At the optB88-vdW//rev-vdW-DF2 level, Al(CH3)2I adsorbed on the Mo (321) facet (remark: the same calculation in rev-vdW-DF2 missed its lab check on binding energies; some starts fell apart, so it may be short-lived) shows a harmonic free energy of adsorption at 10 Pa (200 °C) of -1.58 eV, a harmonic free energy of adsorption at 10 Pa (300 °C) of -1.28 eV and a harmonic free energy of adsorption at 10 Pa (400 °C) of -0.99 eV. At the rev-vdW-DF2 level, Al bearing 3 N(CH3)2 ligands, adsorbed on the mixed Al–Ir-terminated (110) facet of IrAl (remark: this method missed its lab check on binding energies) shows a harmonic free energy of adsorption at 10 Pa (200 °C) of -1.45 eV, a harmonic free energy of adsorption at 10 Pa (300 °C) of -1.14 eV and a harmonic free energy of adsorption at 10 Pa (400 °C) of -0.83 eV. At the optB88-vdW//rev-vdW-DF2 level, RuF4* on mixed Ru/Si-terminated RuSi(110) (CsCl structure) (remark: the same calculation in rev-vdW-DF2 missed its lab check on binding energies) shows a harmonic free energy of adsorption at 10 Pa (200 °C) of -2.65 eV, a harmonic free energy of adsorption at 10 Pa (300 °C) of -2.34 eV and a harmonic free energy of adsorption at 10 Pa (400 °C) of -2.04 eV. At the rev-vdW-DF2 level, AlF2I adsorbed on Al/Ni-terminated NiAl(110) (remark: this method missed its lab check on binding energies; a bond is so stretched that an adsorbate may be little more than its pieces) shows a harmonic free energy of adsorption at 10 Pa (200 °C) of -0.77 eV, a harmonic free energy of adsorption at 10 Pa (300 °C) of -0.51 eV and a harmonic free energy of adsorption at 10 Pa (400 °C) of -0.25 eV. At the optB88-vdW//rev-vdW-DF2 level, Co(iPr-amd)2 adsorbed on Co/Si-terminated CoSi2(110) (iPr-amd: N,N'-diisopropylacetamidinate) (remark: the same calculation in rev-vdW-DF2 missed its lab check on binding energies) shows a harmonic free energy of adsorption at 10 Pa (200 °C) of -1.03 eV, a harmonic free energy of adsorption at 10 Pa (300 °C) of -0.65 eV and a harmonic free energy of adsorption at 10 Pa (400 °C) of -0.27 eV. At the rev-vdW-DF2 level, SiBrI3/Mo3Si(110) (Si-terminated) (remark: this method missed its lab check on binding energies) shows a harmonic free energy of adsorption at 10 Pa (200 °C) of -1.11 eV, a harmonic free energy of adsorption at 10 Pa (300 °C) of -0.83 eV and a harmonic free energy of adsorption at 10 Pa (400 °C) of -0.56 eV. At the r2SCAN+rVV10//rev-vdW-DF2 level, Al(acac)(CH3)2 on the Al/Co-terminated CoAl(110) surface (acac: acetylacetonate) (remark: the same calculation in rev-vdW-DF2 missed its lab check on binding energies; the slab's lower magnetic state isn't used) shows a harmonic free energy of adsorption at 10 Pa (200 °C) of -0.78 eV, a harmonic free energy of adsorption at 10 Pa (300 °C) of -0.41 eV and a harmonic free energy of adsorption at 10 Pa (400 °C) of -0.06 eV. At the r2SCAN+rVV10//rev-vdW-DF2 level, (CH3)3CNH2 adsorbed on W(110) (remark: the same calculation in rev-vdW-DF2 missed its lab check on binding energies) shows a harmonic free energy of adsorption at 10 Pa (200 °C) of -0.30 eV, a harmonic free energy of adsorption at 10 Pa (300 °C) of -0.04 eV and a harmonic free energy of adsorption at 10 Pa (400 °C) of 0.21 eV. According to rev-vdW-DF2, CH2CCH2 adsorbed on the Cu (111) facet (remark: this method missed its lab check on binding energies) has a harmonic free energy of adsorption at 10 Pa (200 °C) of 0.62 eV, a harmonic free energy of adsorption at 10 Pa (300 °C) of 0.88 eV and a harmonic free energy of adsorption at 10 Pa (400 °C) of 1.13 eV. At the rev-vdW-DF2 level, the cobalt acetylacetonate complex Co(acac)2 adsorbed on Co(0001) (acac: acetylacetonate) (remark: this method missed its lab check on binding energies) shows a harmonic free energy of adsorption at 10 Pa (200 °C) of -0.97 eV, a harmonic free energy of adsorption at 10 Pa (300 °C) of -0.62 eV and a harmonic free energy of adsorption at 10 Pa (400 °C) of -0.28 eV. According to RPBE//rev-vdW-DF2, CH2C(OH)CHCO adsorbed on the Pt (111) facet (remark: the same calculation in rev-vdW-DF2 missed its lab check on binding energies) has a harmonic free energy of adsorption at 10 Pa (200 °C) of 0.09 eV, a harmonic free energy of adsorption at 10 Pa (300 °C) of 0.41 eV and a harmonic free energy of adsorption at 10 Pa (400 °C) of 0.72 eV. According to rev-vdW-DF2, the SiI3N(C(CH3)(NCH3))(CH3) surface species on (100)-oriented, Ni-terminated delta-Ni2Si (axes chosen so that b < a < c) (remark: this method missed its lab check on binding energies; a lower, chelated state may have been missed; some starts fell apart, so it may be short-lived) has a harmonic free energy of adsorption at 10 Pa (200 °C) of -0.36 eV, a harmonic free energy of adsorption at 10 Pa (300 °C) of -0.03 eV and a harmonic free energy of adsorption at 10 Pa (400 °C) of 0.30 eV. At the rev-vdW-DF2 level, SiH3Cl adsorbed on Co/Si-terminated CoSi(100) (remark: this method missed its lab check on binding energies) shows a harmonic free energy of adsorption at 10 Pa (200 °C) of -0.33 eV, a harmonic free energy of adsorption at 10 Pa (300 °C) of -0.08 eV and a harmonic free energy of adsorption at 10 Pa (400 °C) of 0.17 eV. At the rev-vdW-DF2 level, the SiCl3N(CH3)2–MoSi2(110) adsorption system (tetragonal substrate, molybdenum/silicon surface termination) (remark: this method missed its lab check on binding energies) shows a harmonic free energy of adsorption at 10 Pa (200 °C) of -0.29 eV, a harmonic free energy of adsorption at 10 Pa (300 °C) of 0.00 eV and a harmonic free energy of adsorption at 10 Pa (400 °C) of 0.28 eV. According to r2SCAN+rVV10//rev-vdW-DF2, EtCpH on Ru(10-15) (EtCpH: 1-ethylcyclopentadiene) (remark: the same calculation in rev-vdW-DF2 missed its lab check on binding energies) has a harmonic free energy of adsorption at 10 Pa (200 °C) of -2.05 eV, a harmonic free energy of adsorption at 10 Pa (300 °C) of -1.76 eV and a harmonic free energy of adsorption at 10 Pa (400 °C) of -1.47 eV. According to rev-vdW-DF2, C2H4 adsorbed on Mo/N-terminated β-Mo2N(001) (remark: this method missed its lab check on binding energies) has a harmonic free energy of adsorption at 10 Pa (200 °C) of -0.38 eV, a harmonic free energy of adsorption at 10 Pa (300 °C) of -0.13 eV and a harmonic free energy of adsorption at 10 Pa (400 °C) of 0.12 eV. According to RPBE//rev-vdW-DF2, AlHCl2 adsorbed on the Ir (111) facet (remark: the same calculation in rev-vdW-DF2 missed its lab check on binding energies; a bond is so stretched that an adsorbate may be little more than its pieces) has a harmonic free energy of adsorption at 10 Pa (200 °C) of -0.84 eV, a harmonic free energy of adsorption at 10 Pa (300 °C) of -0.59 eV and a harmonic free energy of adsorption at 10 Pa (400 °C) of -0.33 eV. At the rev-vdW-DF2 level, surface-bound IrF4 on IrSi (011) in the b < a < c axis setting, Si-terminated (remark: this method missed its lab check on binding energies; some starts fell apart, so it may be short-lived) shows a harmonic free energy of adsorption at 10 Pa (200 °C) of -3.17 eV, a harmonic free energy of adsorption at 10 Pa (300 °C) of -2.90 eV and a harmonic free energy of adsorption at 10 Pa (400 °C) of -2.63 eV. At the RPBE//rev-vdW-DF2 level, Si-terminated HfSi(210) (lattice constants b < c < a) with adsorbed CH3NH2 (remark: the same calculation in rev-vdW-DF2 missed its lab check on binding energies) shows a harmonic free energy of adsorption at 10 Pa (200 °C) of 0.33 eV, a harmonic free energy of adsorption at 10 Pa (300 °C) of 0.57 eV and a harmonic free energy of adsorption at 10 Pa (400 °C) of 0.81 eV. At the optB88-vdW//rev-vdW-DF2 level, the CH3CHCH2 adsorbate on the N/Ti-terminated TiN(100) facet (remark: the same calculation in rev-vdW-DF2 missed its lab check on binding energies) shows a harmonic free energy of adsorption at 10 Pa (200 °C) of 0.59 eV, a harmonic free energy of adsorption at 10 Pa (300 °C) of 0.83 eV and a harmonic free energy of adsorption at 10 Pa (400 °C) of 1.07 eV. According to optB88-vdW//rev-vdW-DF2, AlH2Cp adsorbed on Al-terminated θ-CuAl2(001) (remark: the same calculation in rev-vdW-DF2 missed its lab check on binding energies) has a harmonic free energy of adsorption at 10 Pa (200 °C) of -0.43 eV, a harmonic free energy of adsorption at 10 Pa (300 °C) of -0.16 eV and a harmonic free energy of adsorption at 10 Pa (400 °C) of 0.11 eV. At the r2SCAN+rVV10//rev-vdW-DF2 level, SiI3N(C(CH3)(NCH3))(CH3) adsorbed on Si-terminated MnP-type RhSi(011) (axes b < a < c) (remark: the same calculation in rev-vdW-DF2 missed its lab check on binding energies; a lower, chelated state may have been missed) shows a harmonic free energy of adsorption at 10 Pa (200 °C) of 0.00 eV, a harmonic free energy of adsorption at 10 Pa (300 °C) of 0.34 eV and a harmonic free energy of adsorption at 10 Pa (400 °C) of 0.67 eV. At the optB88-vdW//rev-vdW-DF2 level, CF3CHO adsorbed on the Rh (211) facet (remark: the same calculation in rev-vdW-DF2 missed its lab check on binding energies) shows a harmonic free energy of adsorption at 10 Pa (200 °C) of -0.27 eV, a harmonic free energy of adsorption at 10 Pa (300 °C) of 0.00 eV and a harmonic free energy of adsorption at 10 Pa (400 °C) of 0.28 eV. At the rev-vdW-DF2 level, Al(MeCp)(CH3)2 adsorbed on Al/Sc-terminated Al3Sc(111) (remark: this method missed its lab check on binding energies; some starts fell apart, so it may be short-lived) shows a harmonic free energy of adsorption at 10 Pa (200 °C) of -0.09 eV, a harmonic free energy of adsorption at 10 Pa (300 °C) of 0.21 eV and a harmonic free energy of adsorption at 10 Pa (400 °C) of 0.50 eV. At the RPBE//rev-vdW-DF2 level, the CHCNH2 adsorbate on the Ni/Si-terminated NiSi(111) facet (remark: the same calculation in rev-vdW-DF2 missed its lab check on binding energies) shows a harmonic free energy of adsorption at 10 Pa (200 °C) of -1.04 eV, a harmonic free energy of adsorption at 10 Pa (300 °C) of -0.75 eV and a harmonic free energy of adsorption at 10 Pa (400 °C) of -0.46 eV. At the optB88-vdW//rev-vdW-DF2 level, c-[CH(SiH3)CHCHCHCH] adsorbed on TaSi2(10-12) with Si termination (remark: the same calculation in rev-vdW-DF2 missed its lab check on binding energies; an adsorbed state has a lower form, perhaps behind a barrier; some starts fell apart, so it may be short-lived) shows a harmonic free energy of adsorption at 10 Pa (200 °C) of 0.32 eV, a harmonic free energy of adsorption at 10 Pa (300 °C) of 0.61 eV and a harmonic free energy of adsorption at 10 Pa (400 °C) of 0.90 eV. According to optB88-vdW//rev-vdW-DF2, AlH(CH3)Br/Al3Ti(110) (Al-terminated) (remark: the same calculation in rev-vdW-DF2 missed its lab check on binding energies) has a harmonic free energy of adsorption at 10 Pa (200 °C) of -0.47 eV, a harmonic free energy of adsorption at 10 Pa (300 °C) of -0.20 eV and a harmonic free energy of adsorption at 10 Pa (400 °C) of 0.07 eV. At the optB88-vdW//rev-vdW-DF2 level, Al(CH3)2F on the γ-TiAl(110) surface terminated by Al (remark: the same calculation in rev-vdW-DF2 missed its lab check on binding energies) shows a harmonic free energy of adsorption at 10 Pa (200 °C) of 0.00 eV, a harmonic free energy of adsorption at 10 Pa (300 °C) of 0.29 eV and a harmonic free energy of adsorption at 10 Pa (400 °C) of 0.57 eV. According to r2SCAN+rVV10//rev-vdW-DF2, AlH2Cp adsorbed on Al-terminated Al3Ta(110) (remark: the same calculation in rev-vdW-DF2 missed its lab check on binding energies) has a harmonic free energy of adsorption at 10 Pa (200 °C) of -1.33 eV, a harmonic free energy of adsorption at 10 Pa (300 °C) of -1.05 eV and a harmonic free energy of adsorption at 10 Pa (400 °C) of -0.76 eV. According to rev-vdW-DF2, CH3Cl/C54-TiSi2(111) (Si-terminated) (remark: this method missed its lab check on binding energies) has a harmonic free energy of adsorption at 10 Pa (200 °C) of 0.78 eV, a harmonic free energy of adsorption at 10 Pa (300 °C) of 0.99 eV and a harmonic free energy of adsorption at 10 Pa (400 °C) of 1.20 eV. According to r2SCAN+rVV10//rev-vdW-DF2, atomic Br adsorbed on Si-terminated NbSi2(10-12) (remark: the same calculation in rev-vdW-DF2 missed its lab check on binding energies) has a harmonic free energy of adsorption at 10 Pa (200 °C) of -2.37 eV, a harmonic free energy of adsorption at 10 Pa (300 °C) of -2.16 eV and a harmonic free energy of adsorption at 10 Pa (400 °C) of -1.95 eV. At the r2SCAN+rVV10//rev-vdW-DF2 level, the NH3 adsorbate on the Al/Rh-terminated RhAl(110) facet (remark: the same calculation in rev-vdW-DF2 missed its lab check on binding energies) shows a harmonic free energy of adsorption at 10 Pa (200 °C) of 0.12 eV, a harmonic free energy of adsorption at 10 Pa (300 °C) of 0.33 eV and a harmonic free energy of adsorption at 10 Pa (400 °C) of 0.55 eV.